First-principles data

| formula | symmetry | system | method | remark | energy of formation [eV] |
|---|---|---|---|---|---|
| Cd3SSe2 | Cm, No. 8 | neutral vacant Cd site (site 4 of 6), vs. pure elements, 36 atoms/cell | r²SCAN | - | 3.96 |
| 4H-Ge | P63/mmc | neutral Ge vacancy (site 1 of 2), 32-atom cell, from the pure elements | Tersoff (force field) | - | 3.62 |
| Si4Ge3C | P-43m | neutral C-on-Ge antisite, 32-atom cell, from the pure elements | PBE | - | 0.82 |
| indium gallium aluminum oxide InGaAl2O6 | R3, No. 146 | neutral Al-on-In antisite, vs. pure elements, 40 atoms/cell | r²SCAN | doubtful: it includes the strain energy of another functional's geometry | -3.47 |
| Na6GeSe | P-6m2, No. 187 | neutral vacant Na site (9-fold site), vs. pure elements, 24 atoms/cell | r²SCAN | doubtful: it includes the strain energy of another functional's geometry | 0.84 |
| magnesium zinc oxide MgZnO2 | Pmn2_1, No. 31 | neutral vacant O site (next to 3 Mg and 1 Zn), biaxially strained by +2% in the (001) plane ({0001} in hexagonal notation), cell of 32 atoms, elemental reference states | SevenNet-0 (machine-learned potential) | - | 6.12 |
| V2AlC MAX phase | P63/mmc | neutral V vacancy, 32-atom cell, from the pure elements | vdW-DF-cx | doubtful: it includes the strain energy of another functional's geometry | 4.02 |
| corundum-type In2O3 | R-3c, No. 167 | neutral vacant O site, O-rich case, periodic cell with 30 atoms | MACE-MPA-0 (machine-learned potential) | - | 4.17 |
| rutile (TiO2) | - | neutral native O interstitial, O-rich case, periodic cell with 24 atoms | SevenNet-l3i5+D3(BJ) (machine-learned potential) | - | 1.69 |
| stishovite (SiO2) | P42/mnm | neutral H interstitial, 48-atom cell, Si-rich | PBEsol | doubtful: it includes the strain energy of another functional's geometry | 4.86 |
| tantalum niobium carbide TaNbC2 | P3m1, No. 156 | neutral vacant Ta site, vs. pure elements, 36 atoms/cell | PBE | doubtful: it includes the strain energy of another functional's geometry | 4.04 |
| PtCu4 | R-3m | neutral Pt vacancy, 35-atom cell, Cu-rich | r²SCAN | doubtful: it includes the strain energy of another functional's geometry | 0.55 |
| palladium nickel silicide PdNiSi4 | R-3m, No. 166 | neutral Ni-on-Si antisite (10-fold site), vs. pure elements, 24 atoms/cell | PBE | doubtful: it includes the strain energy of another functional's geometry | -0.77 |
| SnSb2S2Te2 | R-3m, No. 166 | neutral Sn-on-Te antisite, vs. pure elements, 28 atoms/cell | LDA | doubtful: it includes the strain energy of another functional's geometry | -0.45 |
| Rh2BaAsP | I4mm, No. 107 | neutral P-on-As antisite, vs. pure elements, 25 atoms/cell | PBEsol | - | -0.43 |
| MgZnGe2O6 | R3 | neutral Mg vacancy, 40-atom cell, from the pure elements | MACE-MPA-0 (machine-learned potential) | - | 7.60 |
| NbWS2Te2 | P-6m2 | neutral S vacancy, 24-atom cell, from the pure elements | rev-vdW-DF2 | doubtful: it includes the strain energy of another functional's geometry | 3.20 |
| galena (PbS) | Fm-3m, No. 225 | neutral vacant S site, S-rich case, periodic cell with 32 atoms | optB86b-vdW | doubtful: it includes the strain energy of another functional's geometry | 2.54 |
| Fe-Sn compound Fe3Sn | Fm-3m, No. 225 | neutral vacant Fe site (next to 4 Fe and 4 Sn), Sn-rich case, periodic cell with 32 atoms | PBEsol | - | 0.16 |
| Tl3AsSe3 | R3m | neutral As vacancy, 28-atom cell, from the pure elements | PBE | - | 1.53 |
| Ge7Sn | P3m1, No. 156 | neutral vacant Ge site (site 3 of 7), Ge-rich case, periodic cell with 32 atoms | PET-MAD-S 1.6 (machine-learned potential) | - | 1.89 |
| L12 FePd3 | Pm-3m, No. 221 | neutral vacant Pd site, Pd-rich case, periodic cell with 32 atoms | PBEsol | - | 1.69 |
| Nb2Mo2SSe7 | P3m1 | neutral Mo-on-Se antisite (site 1 of 7), 36-atom cell, from the pure elements | optB88-vdW | doubtful: it includes the strain energy of another functional's geometry | 4.38 |
| In-Al compound InAl5 | C2/m, No. 12 | neutral vacant Al site (site 1 of 3), In-rich case, periodic cell with 36 atoms | PBEsol | doubtful: it includes the strain energy of another functional's geometry | 0.47 |